Computed values

According to LAK on r²SCAN geometries, a Zn atom (with a share of the trapped electrons; neighbours O at 2.00, 2.07 and 2.14 Å; nearest metal Ga at 2.55 Å; 1.75 Å from the defect) at an O vacancy (charge 0; the missing O was bonded to 1 Ga and 2 Zn; nearest metals Ga at 1.6 Å, Zn at 1.7 Å, Zn at 2.1 Å, Zn at 2.9 Å and Ga at 3.0 Å) in low-density amorphous InGaZnO4 (5.24 g/cm³) (remark: such values missed their lab check; a learned potential made the glass; includes a lasting rearrangement of the glass) has a ⁶⁷Zn quadrupolar coupling constant C_Q of 20.7 MHz and an asymmetry parameter η of the electric field gradient tensor of 0.72. At the HSE06 level, a C–B defect pair (CSi–BSi) in alpha-quartz SiO2 (P3221, #154) (charge 0, spin 1/2, about C1 symmetry, nucleus: B with 3 O at 1.36 to 1.37 Å, part of the defect, 3.97 Å from the atom with the most spin) shows a nuclear quadrupole coupling constant of ¹¹B of 3.36 MHz, a ηQ of 0.09 and a Voronoi spin population of the atom of 0.000 electrons.